First-principles data

formula & symmetry & method & DOS within ~0.2 eV of E$_F$ [states/eV per atom] & ⟨v$_F$⟩ [10⁵ m/s] \\
\hline
Zr$_3$Sc & P$\bar{6}$m2, No. 187 & LDA (VWN) & 1.154 & 2.245 \\